At the r2SCAN+rVV10 level, a top Al atom (originally bonded to 3 O) carrying 2 Me2amd (the surface has 2 H on its O atoms; Me2amd = N,N'-dimethylacetamidinate) on Al2O3(0001) (α phase, bare surface) (1.37 nm² cell) shows a Bader net atomic charge (NAC) of Al of 2.57 e, a total Bader charge of the ligands of -1.65 e, a displacement of the Al atom toward the vacuum of 1.08 angstrom, a shortest Al-surface bond distance, d_min of 1.79 angstrom and a number of surface atoms still bonded to the Al atom of 3.

According to r2SCAN+rVV10, a top Al atom (originally bonded to 5 F) on (11-20) facet of α-AlF3 (1.39 nm² cell) has a Bader net atomic charge (NAC) of Al of 2.65 e and a shortest Al-surface bond distance, d_min of 1.76 angstrom.